| Formula | Space group | Method | Remark | Electron effective mass [m_e] |
|---|---|---|---|---|
| BeCdGe₂P₄ | I-4 | TASK | doubtful | 0.28 |
| ordered Cd₀.₇₅Hg₀.₂₅S₀.₇₅Te₀.₂₅ | Cm | r²SCAN | - | 0.10 |
| Al2Ga2PAsSb2 | Amm2 | HSE06 | - | 0.15 |
| ordered CdSnAs₀.₅P₁.₅ | C2 | mTASK | - | 0.09 |
| RbKS | F-43m | LDA | - | 0.32 |
| Ba₂AuInO₄ | P4/mmm | LAK | - | 0.78 |
| Hf₂ZrSnSe₈ | P3m1 | optB88-vdW | - | 0.49 |
| MgSiPAs | I212121 | GLLB-SC | - | 0.36 |
| ordered SiSbTe₁.₅Se₁.₅ | P1 | r2SCAN+D3(BJ) | - | 0.17 |
| AlPOTe2Se | P1 | GGA-PBEsol | - | 0.71 |
| Ti2S4Br3Cl | P1 | HSE06+D3(BJ) | - | 2.31 |
| CsRb₃TeHI | Imm2 | GGA-PBEsol | - | 0.42 |
| AuAlSiSe₄ | I-4 | r²SCAN | - | 0.19 |
| Ra3SrS4 | Cmmm | TASK | doubtful | 0.47 |
| In₅GaP₆ | C222 | LDA | - | 0.04 |
| ordered CaSi₀.₅Ge₀.₅O₃ | Fm-3m | LDA | - | 0.31 |
| CsScCdBr₆ | P312 | GGA-PBEsol | doubtful | 1.06 |
| ordered SrS₀.₈Te₀.₂ | I4/m | GGA-PBEsol | doubtful | 0.39 |
| B5P2AsBiSb | P1 | GLLB-SC | doubtful | 0.29 |
| ScSbSe₃ | P2₁/m | GLLB-SC | - | 0.63 |
| Rb₃AuI₂ | I4/mmm | GGA-PBEsol | - | 0.58 |
| CsPbGaCl₆ | P312 | GGA-PBEsol | - | 1.27 |
| FrNa₄Br₅ | Immm | HSE06 | - | 0.34 |
| ordered KLaS₀.₅Se₁.₅ | P3m1 | vdW-DF-cx | - | 0.64 |